DFT results

Q: What does HSE06 on r2SCAN geometries give for an O atom (bonded to 2 In and 1 Ga; 2.79 Å from the defect) at an O vacancy holding one H (charge +1; as H on metal; the missing O was bonded to 1 In, 1 Ga and 1 Zn; nearest metals In at 1.9 Å, Ga at 2.3 Å, Zn at 2.4 Å, In at 2.8 Å and In at 3.4 Å) in InGaZnO4 in the amorphous state (remark: such values missed their lab check; a learned potential made the glass)?
A: The ¹⁷O quadrupole coupling C_Q (eQV_zz/h) is 3.19 MHz.